Computed values

1. Ag2Pd5Ta (Fmmm): DFT (r2SCAN) volume 15.7 Å³ per atom